{"compound": "slab model of the tetragonal HfO2 (101) surface (P42/nmc, free-standing, 5 cation layers)", "system": "reference cell for hkl: 3.6 × 3.6 × 5.2 Å, adsorbate loading per face: 5 H2O per 45 Å²", "method": "r2SCAN+rVV10", "remark": "not checked against measurements; it may have no barrier to the lower form; only metastable", "mean Bader charge of H2O bound to 1 cation (at the surface) [e]": -0.02}
{"compound": "bare Rh(111)", "system": "ordered monolayer of the thiol C6H6S (R-SH → RS* + ½ H2, R = phenyl), 4.6 molecules per nm², 2 per cell", "method": "rev-vdW-DF2", "remark": "this kind of calculation missed its lab check; such changes were mostly too negative", "change in work function on coating [eV]": -2.26}
{"compound": "Ru at the coincidence interface of Cu(111) with two sheets of 2H-MoS2", "system": "substituting for Cu 3.2 Å from the interface plane, one solute atom per 1.04 nm², matched at 19:12 surface cells, rotated by 6.6°, MoS2 strained by -0.2% and -0.2%", "method": "r2SCAN+rVV10", "remark": "not checked against measurements; an idealized interface, with no sites tried inside the MoS2", "segregation energy from a substitutional site in bulk Cu (negative if bound) [eV]": 0.09}
{"compound": "zinc-blende aluminum arsenide", "system": "point defect Li_{Al}", "method": "DD-RSH-CAM", "distance from the Li atom to its nearest neighbour, As (charge 0) [Å]": 2.44, "displacement of the Li atom from the lattice site (charge 0) [Å]": 0.10}